Simulation summary

We ran r2SCAN meta-GGA on rhombohedral Y3Mg2Cu7 (R-3m) and found that its Y 4d PDOS per atom integrated over occupied states is 2.4, its yttrium 4d band centre (filled states only, Fermi level at zero) is -2.04 eV, its Cu 3d PDOS per atom integrated over occupied states is 9.7 and its copper 3d band centre (filled states only, Fermi level at zero) is -3.11 eV.